Computed values

SnICl₂ (space group P1̄, No. 2), window: 150 450 by r²SCAN+rVV10 → strongest Raman line between 150 and 450 cm⁻¹ 197 cm⁻¹, scattering efficiency of the strongest Raman line between 150 and 450 cm⁻¹ 2595.9 10⁻⁹ per cm and steradian, scattering efficiency of all the Raman lines between 150 and 450 cm⁻¹, longitudinal ones aside 3139.7 10⁻⁹ per cm and steradian, share of the strongest Raman line between 150 and 450 cm⁻¹ in the area of all above 50 cm⁻¹, longitudinal ones aside 53 %, highest vibration at the zone centre, without the longitudinal shift 229 cm⁻¹